According to HSE, tetragonal Nb-Ru compound Nb$_2$Ru in P4/mmm has a DOS within ~0.2 eV of E$_F$ of 0.458 states/eV per atom. At the r²SCAN level, tetragonal CaS$_2$ (calcium disulfide) in I4/mcm shows a directional harmonic mean hole mass ⟨1/m$_h$*⟩⁻¹ of 0.463 m_e. At the LAK level, GaAl3N3As in P3m1 (-0.8% biaxial strain in the (0001) plane) shows a DOS within ~0.2 eV of E$_F$ of 0.074 states/eV per atom. At the HSE level, MgO (magnesium oxide) (uniaxial [110] strain of +1.6%, laterally clamped) shows a computed lowest direct band-gap energy E$_{dir}$ of 6.304 eV. When unstrained MgO (Fm-3m) is measured, the band gap is 7.7 eV (approximate). At the HSE06+D3(BJ) level, trigonal Ti$_3$S$_2$Se$_4$ in P-3m1 shows a DOS within ~0.2 eV of E$_F$ of 0.102 states/eV per atom. According to SCAN+rVV10, chalcopyrite cadmium silicon arsenide in I-42d has an E$_f$ of -0.15 eV/atom. In the lab, it shows a formation enthalpy of -74.5 kJ/mol. At the PET-OMat-S (machine-learned potential) level, tetragonal Zr-Co compound Zr$_5$Co in P4/mmm shows a single-crystal elastic constant C44 of 31.77 GPa, a Hill-averaged Poisson ratio of 0.358, an isotropic aggregate V$_P$ of 4.426 km s⁻¹, a polycrystalline transverse sound velocity of 2.083 km s⁻¹ and a Debye temperature Θ$_D$ from the average sound velocity of 253.8 K. According to GGA-PBEsol, tetragonal Ta$_8$CoSi$_3$ (tantalum cobalt silicide) in P422 has a cell volume per atom of 15.7 Å^3/atom.